Computed values

formula  space group  case  method  remark  result
monoclinic Ga2O3  -  Al_Ga-H_i pair, charge +1, at a 6-fold site of Ga, Cs symmetry, local vibrational mode: the 2nd highest of 2, a bend or wag of H across its bond to O  PBEsol at r²SCAN's lattice  -  vibrational frequency in the harmonic approximation 1004 cm-1
H-terminated Si(110) (apart from the reaction site)  -  band of the rock of SiH3 bonded to Si (mixed with the motion of the slab's own bonds; 2 modes per cell) at the reacting site after the step SiH4(g) → SiH3* + H* (at two bonded surface atoms (bare Si and bare Si)), 1.3 nm² cell  rev-vdW-DF2  the product may have lower forms  intensity-weighted average harmonic wavenumber 514 cm-1
hydroxylated α-Al2O3(0001) surface with 15.3 bridging OH groups per nm²  -  band of the Mo-O stretch of O bonded to Al and Mo (one mode per cell) at the reacting site before the step O-H* + O-MoF5* → (O)2MoF4* + HF (earlier: MoF6 binds at O-H and loses F as HF), 1.4 nm² cell  PBEsol  such values missed their lab check in r2SCAN+rVV10  vibrational frequency in the harmonic approximation 852 cm-1
β-Si3N4(0001) surface terminated with 6.0 NH2 and 6.0 NH per nm²  -  band of the antisymmetric N-H stretch of weakly hydrogen-bonded NH2 bonded to Si (one mode per cell) at the reacting site after the step N-MoCl4* + NH3 → N-MoCl3(NH2)* + HCl (earlier: MoCl5 binds at N-H and loses Cl as HCl; one surface proton had also moved), 1.5 nm² cell  r²SCAN+rVV10  such values missed their lab check in r2SCAN+rVV10; the product may have lower forms  vibrational frequency in the harmonic approximation 3568 cm-1; harmonic vibrational frequency upon H-to-D isotopic substitution 2628 cm-1
hexagonal La2O3  P-3m1  Ge on La's site next to N on O's site, charge +2, at a 4-fold site of O, C1 symmetry, local vibrational mode: the 2nd highest of 3 found about its light atoms  r²SCAN  its lab check passed, but had no case like this; further local modes may be missing  vibrational frequency in the harmonic approximation 674 cm-1; harmonic wavenumber after ¹⁴N → ¹⁵N isotopic substitution at the defect N atom 671 cm-1
H-terminated Ge(110) (apart from the reaction site)  -  band of the bend of GeH bonded to three Ge (the higher in wavenumber of 2 such; one mode per cell) at the reacting site after the step GeH3* → GeH* + H2(g) (at two bonded surface atoms (Ge-GeH3 and Ge-H)), 1.4 nm² cell  r²SCAN+rVV10  the product may have lower forms  vibrational frequency in the harmonic approximation 607 cm-1; harmonic vibrational frequency upon H-to-D isotopic substitution 432 cm-1
gaseous CHBr  -  name: bromomethylene  ωB97X-D3(BJ)  a ground state's spin is unsure  harmonic vibrational frequency of mode 1 of 3 (ascending order) 722 cm-1; harmonic vibrational frequency of mode 2 of 3 (ascending order) 1023 cm-1; harmonic vibrational frequency of mode 3 of 3 (ascending order) 2998 cm-1
4H-SiC  -  Va_C-H_i pair, 4H polytype, charge -1, C1 symmetry, local vibrational mode: the 2nd highest of 2, a bend or wag of H across its bonds to Si and Si  PBEsol at r²SCAN's lattice  -  harmonic frequency calculated in the 96-atom host supercell 1016 cm-1
bixbyite In2O3  -  Al_In-C_O pair, charge +4, C1 symmetry, local vibrational mode: the 2nd highest of 7 found about its light atoms, mainly a stretch of O-C  r²SCAN  its lab check passed, but had no case like this; further local modes may be missing  vibrational frequency in the harmonic approximation 1384 cm-1; harmonic vibrational wavenumber after ¹²C → ¹³C isotopic substitution of the defect's C 1348 cm-1; ω_harm (¹⁶O→¹⁸O, one O at 1.28 Å from defect C) 1358 cm-1
gaseous CoCl(OH)  -  name: chloro(hydroxo)cobalt  ωB97X-D3(BJ)  -  harmonic vibrational frequency of mode 1 of 6 (ascending order) 112 cm-1; harmonic vibrational frequency of mode 2 of 6 (ascending order) 167 cm-1; harmonic vibrational frequency of mode 3 of 6 (ascending order) 393 cm-1; harmonic vibrational frequency of mode 4 of 6 (ascending order) 477 cm-1; harmonic vibrational frequency of mode 5 of 6 (ascending order) 756 cm-1; harmonic vibrational frequency of mode 6 of 6 (ascending order) 3958 cm-1
Si0.5Ge0.5(100)-(2×1), with one H on each dimer atom  -  band of the bend of SiH bonded to three Ge (2 modes per cell) at the reacting site after the step Si-H* + Hf(NMe2)4 → Si-Hf(NMe2)3* + HNMe2, 1.2 nm² cell  PBEsol  one random arrangement of the alloy; the product may have lower forms  intensity-weighted average harmonic wavenumber 574 cm-1
hydroxylated monoclinic HfO2(-111), with 2.3 terminal OH and 2.3 bridging OH per nm²  -  band of the O-H stretch of hydrogen-bonded OH bonded to two Hf (2 modes per cell) at the reacting site before the step O-H* + Hf(OMe)4 → O-Hf(OMe)3* + MeOH, 1.3 nm² cell  rev-vdW-DF2  such values missed their lab check in r2SCAN+rVV10  intensity-weighted average harmonic wavenumber 2947 cm-1
α-cristobalite SiO2(101) with a single-silanol density of 4.9 nm⁻²  -  band of the twist of CH2 bonded to two C (one mode per cell) at the reacting site after the step O-H* + Si(nPr)Cl3 → O-Si(nPr)Cl2* + HCl, 1.6 nm² cell  r²SCAN+rVV10  such values missed their lab check in r2SCAN+rVV10; the product may have lower forms  vibrational frequency in the harmonic approximation 1335 cm-1; harmonic vibrational frequency upon H-to-D isotopic substitution 977 cm-1
amorphous InGaZnO4 with 6.9 OH per nm²  -  band of the O-H stretch of hydrogen-bonded OH bonded to Ga and In (one mode per cell), 1.2 nm² cell  r²SCAN+rVV10  such values missed their lab check in r2SCAN+rVV10; one small patch, and a learned potential made the glass  vibrational frequency in the harmonic approximation 3367 cm-1; harmonic vibrational frequency upon H-to-D isotopic substitution 2456 cm-1
hydroxylated wurtzite ZnO(0001) (5.6 bridging OH/nm²)  -  band of the bend of OH bonded to three Zn (the higher in wavenumber of 2 such; 4 modes per cell) at the reacting site before the step O-H* + MoO2Cl2 → O-MoO2Cl* + HCl, 1.1 nm² cell  PBEsol  such values missed their lab check in r2SCAN+rVV10; the slab has an unscreened polarization field  intensity-weighted average harmonic wavenumber 579 cm-1
hexagonal GaN  -  Si_Ga-H_i pair, charge 0, Cs symmetry, local vibrational mode: the highest of 11, mainly a stretch of Si-H  RPBE at r²SCAN's lattice  -  vibrational frequency in the harmonic approximation 1734 cm-1